Relaxed structures from a DFT study of CHCCHC adsorbed on Al/Cu-terminated θ-CuAl2(101)

They can include metastable forms and reference structures, such as a clean host or a free molecule. Learned potentials proposed many of the starting structures, and made any amorphous part.

A slab (Al48C4Cu24H2), relaxed in rev-vdW-DF2 with the first 30 atoms held:
78
Lattice="12.0884 0 0 -3.0221 11.6434 0 0 0 22.5" pbc="T T F"
Al 3.979 2.763 6
Al 10.023 2.763 6
Al 0.957 6.644 6
Al 7.001 6.644 6
Al -2.065 10.525 6
Al 3.979 10.525 6
Cu 0 1.254 6.348
Cu 6.044 1.254 6.348
Cu 3.022 5.135 6.348
Cu 9.066 5.135 6.348
Cu 0 9.016 6.348
Cu 6.044 9.016 6.348
Al 0.957 3.626 6.696
Al 7.001 3.626 6.696
Al 3.979 7.507 6.696
Al 10.023 7.507 6.696
Al 0.957 11.388 6.696
Al 7.001 11.388 6.696
Al 2.065 1.235 7.896
Al 8.11 1.235 7.896
Al -0.957 5.116 7.896
Al 5.088 5.116 7.896
Al 2.065 8.997 7.896
Al 8.11 8.997 7.896
Cu 3.022 3.607 8.244
Cu 9.066 3.607 8.244
Cu 0 7.488 8.244
Cu 6.044 7.488 8.244
Cu 3.022 11.369 8.244
Cu 9.066 11.369 8.244
Al 5.074 2.103 8.56
Al 11.127 2.098 8.567
Al 2.025 5.943 8.604
Al 8.082 5.947 8.583
Al -0.98 9.87 8.57
Al 5.099 9.869 8.572
Al 6.995 3.541 9.727
Al 3.956 7.437 9.712
Al 10.036 7.433 9.671
Al 0.97 3.556 9.751
Al 1.001 11.34 9.75
Al 7.003 11.369 9.76
Cu 3.039 2.047 10.105
Cu 6.044 5.885 10.096
Cu 9.075 2.068 10.16
Cu -0.031 5.934 10.199
Cu 3.093 9.807 10.162
Cu 8.984 9.82 10.188
Al 7.06 0.524 10.489
Al 0.967 0.556 10.481
Al 3.943 4.421 10.504
Al 0.958 8.261 10.489
Al 6.936 8.255 10.466
Al 9.984 4.408 10.555
Al -0.858 9.96 11.521
Al 5.069 2.037 11.62
Al 11.124 2.014 11.655
Al 2.045 5.876 11.735
Al 7.946 5.761 11.774
Cu 9.535 8.299 11.905
Cu 3.13 0.5 12.023
Cu 0.117 4.243 12.022
Cu 5.948 4.34 12.035
Cu 2.938 8.167 12.018
Cu 9.094 0.484 12.072
Al 4.824 9.948 12.076
Al 4.981 6.744 12.245
Al 1.776 2.546 12.339
Al 7.712 2.612 12.325
C 6.146 8.483 12.388
Al 7.664 10.272 12.366
Al 1.77 10.363 12.365
Al -1.314 6.035 12.594
C 8.24 7.278 13.107
C 7.234 8.321 13.369
C 9.54 7.166 13.661
H 7.102 8.656 14.413
H 9.839 7.768 14.534

A slab (Al48C4Cu24H2), relaxed in rev-vdW-DF2 with the first 30 atoms held:
78
Lattice="12.0884 0 0 -3.0221 11.6434 0 0 0 22.5" pbc="T T F"
Al 3.979 2.763 6
Al 10.023 2.763 6
Al 0.957 6.644 6
Al 7.001 6.644 6
Al -2.065 10.525 6
Al 3.979 10.525 6
Cu 0 1.254 6.348
Cu 6.044 1.254 6.348
Cu 3.022 5.135 6.348
Cu 9.066 5.135 6.348
Cu 0 9.016 6.348
Cu 6.044 9.016 6.348
Al 0.957 3.626 6.696
Al 7.001 3.626 6.696
Al 3.979 7.507 6.696
Al 10.023 7.507 6.696
Al 0.957 11.388 6.696
Al 7.001 11.388 6.696
Al 2.065 1.235 7.896
Al 8.11 1.235 7.896
Al -0.957 5.116 7.896
Al 5.088 5.116 7.896
Al 2.065 8.997 7.896
Al 8.11 8.997 7.896
Cu 3.022 3.607 8.244
Cu 9.066 3.607 8.244
Cu 0 7.488 8.244
Cu 6.044 7.488 8.244
Cu 3.022 11.369 8.244
Cu 9.066 11.369 8.244
Al 5.065 2.073 8.62
Al 11.101 2.074 8.583
Al 2.053 5.981 8.566
Al 8.1 5.957 8.582
Al 5.048 9.846 8.559
Al -0.96 9.856 8.575
Al 0.984 3.547 9.743
Al 10.016 7.488 9.719
Al 6.976 11.302 9.679
Al 7.006 3.572 9.782
Al 4.022 7.449 9.76
Al 0.972 11.327 9.762
Cu 9.013 2.04 10.136
Cu -0.021 5.934 10.142
Cu 3.013 9.795 10.11
Cu 9.05 9.815 10.125
Cu 3.001 2.047 10.189
Cu 6.084 5.91 10.159
Al 0.999 0.448 10.51
Al 6.933 0.538 10.511
Al 4.024 4.345 10.525
Al 10.062 4.353 10.463
Al 0.959 8.301 10.483
Al 7.024 8.264 10.498
Al 11.014 1.747 11.549
Al 2.12 6.001 11.528
Al 5.025 9.75 11.622
Al -0.995 9.721 11.681
Al 5.048 1.988 11.753
Cu 3.096 0.356 12.039
Cu 8.962 0.38 11.953
Cu 0.277 4.432 11.977
Cu 3.086 8.214 12.022
Cu 9.04 8.251 12.024
Cu 6.043 4.263 12.063
Al 7.864 5.995 12.064
Al -1.383 6.503 12.253
Al 1.729 10.275 12.341
Al 7.689 10.342 12.307
Al 8.116 2.891 12.414
C 9.478 4.823 12.395
Al 4.758 6.43 12.372
Al 1.649 2.235 12.472
C 11.075 3.108 13.047
C 9.787 3.759 13.389
C 0.257 3.171 13.628
H 9.572 3.961 14.451
H 0.444 3.653 14.6

A slab (Al48C4Cu24H2), relaxed in rev-vdW-DF2 with the first 30 atoms held:
78
Lattice="12.0884 0 0 -3.0221 11.6434 0 0 0 22.5" pbc="T T F"
Al 3.979 2.763 6
Al 10.023 2.763 6
Al 0.957 6.644 6
Al 7.001 6.644 6
Al -2.065 10.525 6
Al 3.979 10.525 6
Cu 0 1.254 6.348
Cu 6.044 1.254 6.348
Cu 3.022 5.135 6.348
Cu 9.066 5.135 6.348
Cu 0 9.016 6.348
Cu 6.044 9.016 6.348
Al 0.957 3.626 6.696
Al 7.001 3.626 6.696
Al 3.979 7.507 6.696
Al 10.023 7.507 6.696
Al 0.957 11.388 6.696
Al 7.001 11.388 6.696
Al 2.065 1.235 7.896
Al 8.11 1.235 7.896
Al -0.957 5.116 7.896
Al 5.088 5.116 7.896
Al 2.065 8.997 7.896
Al 8.11 8.997 7.896
Cu 3.022 3.607 8.244
Cu 9.066 3.607 8.244
Cu 0 7.488 8.244
Cu 6.044 7.488 8.244
Cu 3.022 11.369 8.244
Cu 9.066 11.369 8.244
Al 5.044 2.071 8.579
Al 11.11 2.089 8.614
Al 2.027 5.952 8.578
Al 8.104 5.972 8.59
Al -0.966 9.842 8.617
Al 5.077 9.84 8.566
Al 6.941 3.58 9.684
Al 10.034 7.447 9.73
Al 3.944 7.463 9.705
Al 0.99 3.567 9.769
Al 0.936 11.339 9.764
Al 7.011 11.322 9.755
Cu -0.03 5.912 10.128
Cu 6.01 5.961 10.1
Cu 3.019 9.828 10.12
Cu 9.024 2.014 10.176
Cu 3.053 2.058 10.201
Cu 9.073 9.819 10.153
Al 7.087 8.213 10.423
Al 3.939 4.465 10.478
Al 0.947 8.31 10.496
Al 6.946 0.526 10.606
Al 0.745 0.615 10.591
Al 10.073 4.3 10.552
Al 5.083 9.585 11.566
Al 8.064 5.918 11.657
Al 2.013 5.961 11.655
Al -0.949 9.77 11.672
Cu 9.133 0.219 11.996
Cu 2.897 0.426 12.01
Al 4.938 2.235 12.012
Cu 5.941 4.479 12
Cu 9.147 8.146 12.014
Cu 2.97 8.292 12.032
Cu 0.074 4.373 12.053
Al 10.996 2.148 12.234
Al 7.971 3.247 12.159
Al -1.227 6.485 12.34
Al 4.666 6.56 12.308
Al 7.703 10.088 12.345
Al 1.959 10.676 12.303
Al 1.673 2.568 12.369
C 6.088 0.697 12.565
C 8.34 1.672 13.287
C 7.278 0.7 13.387
C 9.713 1.467 13.626
H 4.404 11.508 14.098
H 9.97 0.8 14.466

A slab (Al48C4Cu24H2), relaxed in rev-vdW-DF2 with the first 30 atoms held:
78
Lattice="12.0884 0 0 -3.0221 11.6434 0 0 0 22.5" pbc="T T F"
Al 3.979 2.763 6
Al 10.023 2.763 6
Al 0.957 6.644 6
Al 7.001 6.644 6
Al -2.065 10.525 6
Al 3.979 10.525 6
Cu 0 1.254 6.348
Cu 6.044 1.254 6.348
Cu 3.022 5.135 6.348
Cu 9.066 5.135 6.348
Cu 0 9.016 6.348
Cu 6.044 9.016 6.348
Al 0.957 3.626 6.696
Al 7.001 3.626 6.696
Al 3.979 7.507 6.696
Al 10.023 7.507 6.696
Al 0.957 11.388 6.696
Al 7.001 11.388 6.696
Al 2.065 1.235 7.896
Al 8.11 1.235 7.896
Al -0.957 5.116 7.896
Al 5.088 5.116 7.896
Al 2.065 8.997 7.896
Al 8.11 8.997 7.896
Cu 3.022 3.607 8.244
Cu 9.066 3.607 8.244
Cu 0 7.488 8.244
Cu 6.044 7.488 8.244
Cu 3.022 11.369 8.244
Cu 9.066 11.369 8.244
Al 5.057 2.08 8.591
Al 11.099 2.072 8.628
Al 2.035 5.958 8.588
Al 8.124 6.003 8.575
Al -0.975 9.835 8.619
Al 5.067 9.827 8.586
Al 7.02 3.613 9.709
Al 3.979 7.433 9.72
Al 0.959 3.573 9.776
Al 10.048 7.451 9.774
Al 0.965 11.306 9.761
Al 6.988 11.341 9.793
Cu 2.969 2.068 10.139
Cu 6.054 5.947 10.113
Cu 3.014 9.768 10.128
Cu 9.024 2.032 10.187
Cu -0.006 5.898 10.15
Cu 9.034 9.825 10.168
Al 7.026 0.428 10.43
Al 0.901 0.532 10.534
Al 10.075 4.351 10.529
Al 3.949 4.457 10.498
Al 0.977 8.217 10.501
Al 7.068 8.232 10.487
Al 5.133 2.219 11.503
Al 8.134 5.883 11.645
Al -0.953 9.702 11.628
Al 11.053 1.975 11.747
Al 1.982 5.862 11.746
Al 5.024 9.583 11.687
Cu 2.943 0.321 11.94
Cu 6.117 4.444 12.007
Cu 3.005 8.161 12.037
Cu 9.104 8.2 12.047
Cu 0.057 4.253 12.077
Cu 8.83 0.325 12.165
Al 7.763 2.683 12.309
Al -1.298 6.407 12.342
Al 4.711 6.462 12.326
Al 7.654 10.299 12.343
Al 1.878 10.368 12.333
C 6.749 0.893 12.413
Al 1.951 2.715 12.483
C 4.425 1.293 13.101
C 5.659 0.488 13.36
C 3.182 1.567 13.664
H 5.956 0.24 14.393
H 2.88 1.175 14.647

A slab (Al48C4Cu24H2), relaxed in rev-vdW-DF2 with the first 30 atoms held:
78
Lattice="12.0884 0 0 -3.0221 11.6434 0 0 0 22.5" pbc="T T F"
Al 3.979 2.763 6
Al 10.023 2.763 6
Al 0.957 6.644 6
Al 7.001 6.644 6
Al -2.065 10.525 6
Al 3.979 10.525 6
Cu 0 1.254 6.348
Cu 6.044 1.254 6.348
Cu 3.022 5.135 6.348
Cu 9.066 5.135 6.348
Cu 0 9.016 6.348
Cu 6.044 9.016 6.348
Al 0.957 3.626 6.696
Al 7.001 3.626 6.696
Al 3.979 7.507 6.696
Al 10.023 7.507 6.696
Al 0.957 11.388 6.696
Al 7.001 11.388 6.696
Al 2.065 1.235 7.896
Al 8.11 1.235 7.896
Al -0.957 5.116 7.896
Al 5.088 5.116 7.896
Al 2.065 8.997 7.896
Al 8.11 8.997 7.896
Cu 3.022 3.607 8.244
Cu 9.066 3.607 8.244
Cu 0 7.488 8.244
Cu 6.044 7.488 8.244
Cu 3.022 11.369 8.244
Cu 9.066 11.369 8.244
Al 5.048 2.067 8.599
Al 11.118 2.095 8.606
Al 2.053 5.984 8.573
Al 8.112 5.967 8.582
Al -0.971 9.851 8.568
Al 5.061 9.857 8.559
Al 6.979 3.557 9.712
Al 10.005 7.479 9.742
Al 0.965 11.321 9.749
Al 6.984 11.301 9.713
Al 0.989 3.585 9.776
Al 4.026 7.462 9.757
Cu 9.043 2.006 10.093
Cu -0.061 5.939 10.13
Cu 3.028 9.808 10.108
Cu 3 2.057 10.203
Cu 6.117 5.923 10.176
Cu 9.066 9.826 10.151
Al 0.986 8.343 10.449
Al 0.943 0.509 10.528
Al 6.954 0.529 10.49
Al 3.993 4.381 10.496
Al 9.988 4.396 10.508
Al 7.043 8.284 10.494
Al 2.151 6.058 11.547
Al 5.053 9.769 11.628
Al 10.966 1.795 11.668
Al 5.063 1.991 11.741
Al -0.973 9.803 11.671
Cu 3.116 0.375 12.031
Cu 8.949 0.418 12.017
Cu 5.979 4.291 12.029
Cu 0.289 4.574 12.011
Cu 3.102 8.259 12.028
Al 7.924 6.077 12.069
Cu 9.088 8.259 12.063
Al 7.91 2.727 12.264
Al -0.876 7.021 12.291
Al 7.693 10.36 12.32
C 9.112 4.534 12.373
Al 4.798 6.502 12.36
Al 1.825 10.374 12.353
Al 1.681 2.264 12.477
C 11.154 3.28 13.035
C 10.025 4.123 13.373
C 0.368 3.246 13.608
H 9.882 4.408 14.43
H 0.593 3.778 14.545
